Simulation summary

## N-incorporated SiO2 on Si(001), regular Si-Si bond with added F (charge -1; 1.2 Å into the Si from the interface; nearest its centre are F at 0.5 Å, Si at 2.1 Å and O at 2.5 Å) in a stack
PBEsol on HSE06 geometries results
remark: atoms' shifts narrowly missed their lab check; one small model of the interface; atoms move off their sites
defect-induced Si 2p core-level binding-energy shift without final-state effects, for an individual atom 2.1 Å from the defect centre: 0.07 eV
defect-induced O 1s core-level binding-energy shift without final-state effects, for an individual atom 2.5 Å from the defect centre: -0.66 eV
defect-induced Si 2p core-level binding-energy shift without final-state effects, for an individual atom 2.5 Å from the defect centre: -0.86 eV
initial-state Si 2p core-electron binding energy shift (ΔCEBE) induced by the defect on one atom lying 2.7 Å from its centre, the lower in value of 2 classes at that radius: -0.48 eV
defect-induced initial-state Si 2p binding-energy shift for one atom 2.7 Å from the defect center (higher-valued of 2 site types at that distance): -0.40 eV
defect-induced O 1s core-level binding-energy shift without final-state effects, for an individual atom 2.9 Å from the defect centre: -0.34 eV

## lanthanum-doped HfO2/SiO2 on (001) silicon, Si dangling bond (backed by three Si) (charge 0; spin moment 1 μB; 0.7 Å into the Si from the Si/SiO2 interface at the channel's lower face; nearest its centre are Si at 0.0 Å, Si at 2.3 Å and Si at 2.3 Å) in a stack
PBEsol on HSE06 geometries results
remark: atoms' shifts narrowly missed their lab check; one small model of the interface
defect-induced Si 2p core-level binding-energy shift without final-state effects, for an individual atom 0.0 Å from the defect centre: 0.30 eV
initial-state Si 2p core-electron binding energy shift (ΔCEBE) induced by the defect on one atom lying 2.3 Å from its centre, the lower in value of 2 classes at that radius: 0.03 eV
defect-induced initial-state Si 2p binding-energy shift for one atom 2.3 Å from the defect center (higher-valued of 2 site types at that distance): 0.18 eV
defect-induced Si 2p core-level binding-energy shift without final-state effects, for an individual atom 2.4 Å from the defect centre: -0.01 eV
defect-induced O 1s core-level binding-energy shift without final-state effects, for an individual atom 3.0 Å from the defect centre: 0.12 eV
initial-state Si 2p core-electron binding energy shift (ΔCEBE) induced by the defect on one atom lying 3.4 Å from its centre, the lower in value of 2 classes at that radius: 0.01 eV